Formula; Symmetry; System; Theory; Remark; Result; experiment
InGaSe3; Cc; -; r2SCAN+rVV10; -; volume 26.4 Å³/atom; -
CsZr3F13; R-3m; -; r2SCAN+rVV10; -; net moment 0.00 μB/atom; -
As2Te3; P63; (10-12)-oriented surface; r2SCAN+D4; may be polar; surface energy 0.36 J/m2; -
Bi2O3; R3; -; r2SCAN; -; "density 4.87 g/cm³; cohesive energy 3.73 eV/atom"; "Bi2O3 (P21/c): cohesive energy = 1735.6 kJ/mol, or 3.5977 eV per atom (298 K, standard enthalpy of atomisation); Bi2O3 (monoclinic, P21/c): density = 9200 kg/m³"
Mn3Fe2Pt3; R-3m; -; r2SCAN; the magnetic order is undecided; "largest atomic moment 3.84 μB; magnetisation 0.00 T; size of the spin polarisation at Fermi level 0.00 %; lead of parallel spins over the best other order -41 meV per magnetic atom"; -
Ge4Mo2O9; Pbam; -; r2SCAN+U; -; density 5.03 g/cm³; -
AcIrP; P213; -; r2SCAN; -; net moment 0.00 μB/atom; -
ReN2; Fd-3m; -; r2SCAN; -; "shear modulus 22 GPa; Young's modulus 62 GPa"; -
B2 CoSi; -; -; r2SCAN+rVV10; -; net moment 0.46 μB/atom; -
Sn2(PO4)F; P21/c; -; r2SCAN+rVV10; -; calculated band gap 2.95 eV; -
NaCaP; P-62m; -; LAK; -; volume 22.4 Å³/atom; -
VBrF2; P4/mmm; -; r2SCAN+U; -; density 3.70 g/cm³; -